Simulation summary

We ran r²SCAN on the Rb2Gd4Cu4S9(20-1) surface [C2/m, monoclinic] (outermost layer S, subsurface S and Cu, from the bulk band edges) and found that its valence band maximum below the vacuum level is 5.1 eV.
When the (010) surface of BaFe2(P2O7)F2 [Pmmn] (ending in half a plane of Fe over O, from the bulk band edges) is calculated with r2SCAN+U, the valence band maximum below the vacuum level is 5.3 eV.
We ran r2SCAN+U on the (110) surface of BaNiF4 [Cmc21] (ending in F over Ba, from the bulk band edges) and found that its valence band maximum below the vacuum level is 6.0 eV.
We ran HSE06 on the (0001) surface of BaZr(BO3)2 (barium zirconium borate) [R-3c, rhombohedral] (outermost layer half a layer of Ba, subsurface BO3, from the bulk band edges) and found that its valence band maximum below the vacuum level is 5.2 eV.
We ran HSE06 on the (110) surface of K2NiF4-type Ca2GeO4 [I4/mmm] (ending in half a plane of O over Ca2GeO2, from the bulk band edges) and found that its valence band maximum below the vacuum level is 7.2 eV.
When the GaGeAsS(0001) surface [P3m1, trigonal] (outermost layer As, subsurface Ge, from the bulk band edges) is calculated with r2SCAN+rVV10, the valence band maximum below the vacuum level is 5.3 eV.
When the BaFe2Se3(100) surface [Pm, monoclinic] (outermost layer Se, subsurface Ba, Se and 2 Fe, from the bulk band edges) is calculated with r2SCAN+rVV10, the valence band maximum below the vacuum level is 4.8 eV.
When the (101) surface of Ba5Bi3O [I4/mcm] (ending in half a plane of Ba over Bi, pattern: 1 of 2 that end so, from the bulk band edges) is calculated with HSE06, the valence band maximum below the vacuum level is 2.4 eV.
When the Sr2SiO3Cl2(110) surface [I4/m, tetragonal] (outermost layer half a layer of Cl, subsurface 2 O, from the bulk band edges) is calculated with r²SCAN, the valence band maximum below the vacuum level is 7.6 eV.
When the CuAlSeS(11-1) surface [Cc, monoclinic] (outermost layer Cu, subsurface S, from the bulk band edges) is calculated with r²SCAN, the valence band maximum below the vacuum level is 5.3 eV.
When the AgFe2Mo3O12(100) surface [P-1, triclinic] (outermost layer O, subsurface O and Ag, from the bulk band edges) is calculated with r2SCAN+U, the valence band maximum below the vacuum level is 6.2 eV.
We ran HSE06 on the Ba3Sc4O9(02-27) surface [R-3m, rhombohedral] (outermost layer Ba (out of Ba3Sc4O9), subsurface Ba2Sc4O9 (out of Ba3Sc4O9) and Ba3Sc4O9, from the bulk band edges) and found that its valence band maximum below the vacuum level is 4.3 eV.
When the chalcopyrite BeGeAs2(001) surface (outermost layer half a layer of As, subsurface BeGe, from the bulk band edges) is calculated with HSE06, the valence band maximum below the vacuum level is 5.5 eV.
When the (01-11) surface of Ba3Hf2TiO9 [P-3m1] (ending in Ba3O3 over Hf2TiO6, from the bulk band edges) is calculated with HSE06, the valence band maximum below the vacuum level is 4.3 eV.
When the Dy4B4O11F2(100) surface [C2/c, monoclinic] (outermost layer O, subsurface Dy, from the bulk band edges) is calculated with r²SCAN (remark: 4f levels left out), the valence band maximum below the vacuum level is 6.8 eV.
When the (10-1) surface of AgMo3O6(PO4)2 [P21/m] (ending in O over MoO3, from the bulk band edges) is calculated with HSE06, the valence band maximum below the vacuum level is 7.2 eV.
We ran r²SCAN on the α-Ca3Al2N4(001) surface (outermost layer N, subsurface Ca, from the bulk band edges) and found that its valence band maximum below the vacuum level is 3.5 eV.
We ran r²SCAN on the (010) surface of PdAuF5 [P-1] (ending in half a plane of Au over F, from the bulk band edges) and found that its valence band maximum below the vacuum level is 6.9 eV.
When the CsCoCl3·2H2O(100) surface [Pcca, orthorhombic] (outermost layer half a layer of CsCl, subsurface H, from the bulk band edges) is calculated with HSE06, the valence band maximum below the vacuum level is 6.9 eV.
When the (120) surface of PbAl2O4 (lead aluminate) [Ama2, orthorhombic] (outermost layer half a layer of O, subsurface O and Al, from the bulk band edges) is calculated with r²SCAN, the valence band maximum below the vacuum level is 7.0 eV.
When the BaBAsS4(001) surface [Pnma, orthorhombic] (outermost layer Ba, subsurface 2 S, from the bulk band edges) is calculated with r2SCAN+rVV10, the valence band maximum below the vacuum level is 5.0 eV.
We ran HSE06 on the defect chalcopyrite HgAl2S4(001) surface (outermost layer half a layer of Al, subsurface 2 S, from the bulk band edges) and found that its valence band maximum below the vacuum level is 8.0 eV.
When the scheelite strontium tungstate(101) surface [I4_1/a, tetragonal] (outermost layer Sr, subsurface O, from the bulk band edges) is calculated with HSE06, the valence band maximum below the vacuum level is 6.8 eV.
Experimentally, CdS (P63mc) has an ionisation energy of 7.21 eV. When the (01-12) surface of CdS (cadmium(II) sulfide) [R3m, rhombohedral] (outermost layer half a layer of Cd, subsurface S, from the bulk band edges) is calculated with HSE06, the valence band maximum below the vacuum level is 6.9 eV.
When the ordered In0.5Ga0.5N(010) surface [Pmc2_1, orthorhombic] (outermost layer InN, subsurface Ga, from the bulk band edges) is calculated with HSE06, the valence band maximum below the vacuum level is 5.6 eV.
We ran HSE06 on the α-strontium pyrovanadate(100) surface (outermost layer 2 O, subsurface O, from the bulk band edges) and found that its valence band maximum below the vacuum level is 8.6 eV.
When the LiUN2(001) surface [I4_1/amd, tetragonal] (outermost layer N, subsurface LiU, from the bulk band edges) is calculated with r²SCAN, the valence band maximum below the vacuum level is 2.1 eV.
When the CaTi2O4-type magnesium chromite(130) surface (outermost layer O, subsurface Mg, from the bulk band edges) is calculated with r2SCAN+U, the valence band maximum below the vacuum level is 4.7 eV.
We ran HSE06 on the (010) surface of Ca2HfO4 [Pbam] (ending in O over Ca, from the bulk band edges) and found that its valence band maximum below the vacuum level is 5.7 eV.
When the HfNb3O6(11-20) surface [R-3, rhombohedral] (outermost layer O, subsurface O (out of NbO2), NbO (out of NbO2) and NbO, from the bulk band edges) is calculated with HSE06, the valence band maximum below the vacuum level is 5.6 eV.
We ran r2SCAN+U on the (001) surface of Mn(SeO3)2 (manganese(IV) selenite) [P2_1/c, monoclinic] (outermost layer O, subsurface Mn, from the bulk band edges) and found that its valence band maximum below the vacuum level is 8.0 eV.
We ran HSE06 on the (01-12) surface of geikielite (magnesium metatitanate) (outermost layer O, subsurface O and MgTi, from the bulk band edges) and found that its valence band maximum below the vacuum level is 7.6 eV.